compound, symmetry, system, method, remark, result
ZrAg3KSe2S2, Cmm2, -, PBEsol, -, harmonic mean of the directional hole effective masses 0.750 m_e; highest Γ-point phonon frequency of the simulation cell 394.4 1/cm; excess enthalpy over a mechanical mixture of P-43m KAg3ZrSe4 and P-43m KAg3ZrS4 -10.55 meV atom⁻¹
KCl3, P-1, -, HSE06, -, theoretical energy band gap 3.98 eV
Sn2SrBa2Sb4(010), C2/m, 5.3 Å film, LDA, doubtful: it includes the strain energy of another functional's geometry, surface energy 0.55 J m-2
In3Ti2Hf3, P63/mcm, "magnesium-for-indium substitution, 8.33% Mg", r2SCAN, -, a-axis lattice constant 8.273 angstrom; cell length c 5.574 angstrom; average distance from the impurity site to the 11 nearest atoms 2.992 angstrom; lattice volume change on a per-atom basis -0.021 %
Y3GaSe2, Immm, "(010) surface, 5.7 Å film", HSEsol, doubtful: it includes the strain energy of another functional's geometry, surface energy 0.79 J m-2
CoMnTiGe, F-43m, -, r2SCAN, -, V/N 12.0 Å³ per atom
Ti2CaO4, Cmcm, "tantalum-for-titanium substitution, 1 in 12", r2SCAN, -, DOS within ~0.4 eV of EF 0.416 states/eV per atom
MoWS2Se2, Pmn21, "vanadium-for-tungsten substitution, 1 in 4", r2SCAN+rVV10, -, energy of substitution -0.32 eV